formula & space group & method & result \\
\hline
AgLiCl2 & #122 & r2SCAN & effective hole mass parallel to the ab plane 5.3 m_e; hole effective mass along c 3.4 m_e \\
OsOF5 & #33 & r²SCAN+rVV10 & hole effective mass along c 21 m_e \\
HfLiNaCl6 & #163 & r²SCAN+rVV10 & effective hole mass parallel to the ab plane 18 m_e; hole effective mass along c 1.7 m_e \\
CaSrI2Br2 & #12 & r²SCAN+rVV10 & hole mass m_h at 25 degrees from [101] 0.40 m_e; hole eff. mass (b direction) 1.5 m_e; hole mass m_h at 14 degrees from [10−1] 4.0 m_e \\
ZrAuF6 & #2 & r²SCAN+rVV10 & m_h* (3° from c) 16 m_e \\
KV6O11 & P21 & r²SCAN+U & hole effective mass at 13° from the a* axis 3.1 m_e; m_h* (13° from c) 4.1 m_e; hole eff. mass (b direction) 14 m_e \\
Zn3DyP3 & #194 & r2SCAN & effective hole mass parallel to the ab plane 0.36 m_e; hole effective mass along c 0.75 m_e \\
AgTe3I & Pmna & r²SCAN+rVV10 & hole effective mass along c 0.64 m_e; hole eff. mass (b direction) 1.5 m_e; hole effective mass along the a axis 2.0 m_e \\
GdNa3Br3Cl3 & #146 & r²SCAN+rVV10 & effective hole mass parallel to the ab plane 2.5 m_e; hole effective mass along c 33 m_e \\
YEr2K3S6 & #12 & r²SCAN+rVV10 & hole effective mass along the a axis 0.63 m_e; hole eff. mass (b direction) 0.63 m_e; effective hole mass along the ab-plane normal 3.8 m_e \\
Ti2ZrCaO7 & #2 & r2SCAN & hole mass m_h at 7 degrees from [011] 4.5 m_e; hole effective mass at 14° from the a* axis 6.0 m_e; hole mass m_h at 23 degrees from [01−1] 7.7 m_e \\
CsTlS2H2 & #87 & r²SCAN+rVV10 & effective hole mass parallel to the ab plane 1.2 m_e; hole effective mass along c 1.4 m_e \\
C12H26Br2CaN6O8 & #2 & r²SCAN+rVV10 & hole effective mass along the a axis 2.5 m_e \\
NaLiSnBr4 & Imma & r²SCAN+rVV10 & hole effective mass along c 0.60 m_e; hole effective mass along the a axis 2.0 m_e; hole eff. mass (b direction) 2.8 m_e \\
CoCaF6 & #148 & r²SCAN+U & effective hole mass parallel to the ab plane 5.1 m_e; hole effective mass along c 16 m_e \\
Sr2V2O13Se3 & #14 & r2SCAN & hole effective mass along c 13 m_e; hole eff. mass (b direction) 28 m_e \\